DFT results

PET-OMat-S (machine-learned potential) run on CrMoP2 (P-3m1) finished: relative energy vs. the P-6m2 ordering with 12% heteroatomic pairs = -6.227 meV per atom